{"compound": "orthorhombic Mg7Ba6F26", "space_group": "Immm", "method": "DFT (r2SCAN)", "Ba 5p PDOS per atom integrated over occupied states": 5.9, "normalized first moment of the occupied Ba 5p projected density of states about the VBM [eV]": -8.52, "F 2p PDOS per atom integrated over occupied states": 5.8, "normalized first moment of the occupied F 2p projected density of states about the VBM [eV]": -1.38}